DFT results

compound  symmetry  case  functional  remark  result
Al4C1.875Si1.125  P1  statistically disordered mixed crystal  r2SCAN  The cell didn't keep the structure that is given, since its atoms moved up to 1.7 Å from their sites and it was strained by 4%, so its values are those of a distorted form  ΔH_f 0.08 eV/atom
HfZrO4  Pc  Y_Hf–Y_Hf center, an ordered alloy  HSE06  the host may rearrange around Y_Hf–Y_Hf(+2); the host may rearrange around Y_Hf–Y_Hf(+1)  charge-state transition level (2+/+) referenced to the VBM 0.48 eV; charge-state transition level (2+/+) under the CBM 5.10 eV